Simulation summary

MoSe$_2$ (molybdenum diselenide) (P2$_1$/m), two-dimensional (2D) nanosheet, 2 ML; DFT-LDA; E$_{vac}$ − E$_F$ 5.14 eV; vs experiment: MoSe2 (phase not stated): work function = 4.3 eV (exfoliated monolayer on graphene/SiC, in ambient air, n-type, Kelvin probe microscopy)